Calculated properties

Formula & System & Method & Remark & Aluminum-27 A-tensor principal value closest to zero [MHz] & Principal ²⁷Al hyperfine coupling of second-largest magnitude [MHz] & ²⁷Al principal hyperfine constant A_ii (largest in magnitude) [MHz] \\
\hline
alpha-aluminum oxide & Sn at the Al position (Sn_Al), charge 0, spin 1/2, about C3 symmetry, nucleus: Al with 6 O at 1.85 to 2.01 Å, 4.94 Å from the atom with the most spin, mean of 3 alike & hybrid DFT (HSE06) & this charge is never the stable one; the isotropic part lacks core polarization & 3.54 & 3.59 & 4.26 \\
AlN (aluminum nitride) & P at the Al position (P_Al), charge -1, spin 1/2, about Cs symmetry, nucleus: Al with 4 N at 1.88 to 1.90 Å, 5.03 Å from the atom with the most spin, mean of 2 alike & hybrid DFT (HSE06) & this charge is never the stable one; the isotropic part lacks core polarization & 8.97 & 9.01 & 11.0 \\